Calculated properties

reaction Mo(CH2CHCH2)Cp(CO)2* + O* → MoCp(CO)2* + CH2CH(CH2)O* on Mo(111)
functional: harmonic transition-state theory on rev-vdW-DF2
remark: this method missed its lab check on barriers; a lower path, on which other bonds change too, may exist; the barrier may be far too high, as the path may not begin at the reactant's lowest pose; only an estimate, as no saddle converged
log10 of the forward rate constant in s⁻¹ (200 °C, per site at unit coverages): -2.4
log10 of the forward rate constant in s⁻¹ (300 °C, per site at unit coverages): 0.4
log10 of the forward rate constant in s⁻¹ (400 °C, per site at unit coverages): 2.5
log10 of the backward rate constant in s⁻¹ (300 °C, per site at unit coverages): 5.6